DFT results

[r²SCAN] VFeCoSn (space group F-43m): V atomic magnetic moment μ(V) = -0.68 μ_B, Fe atomic magnetic moment μ(Fe) = 1.89 μ_B, Co atomic magnetic moment μ(Co) = 1.20 μ_B
[r2SCAN+rVV10] orthorhombic Sn3Se3S (space group Cmcm, no. 63): electronic density of states at the Fermi level N(EF) = 0.43 per eV per atom
[r²SCAN] In2SiO5 (space group Pnnm): bulk-to-shear modulus ratio = 2.42, longitudinal wave velocity = 6.02 km s⁻¹, shear wave velocity = 3.10 km s⁻¹, mean acoustic wave velocity = 3.48 km s⁻¹, ΘD = 426 K, minimum lattice contribution to the thermal conductivity = 1.2 W m-1 K-1
[HSE] CeTb2N3 (space group P-3m1) (remark: 4f levels left out): theoretical bandgap = 0.00 eV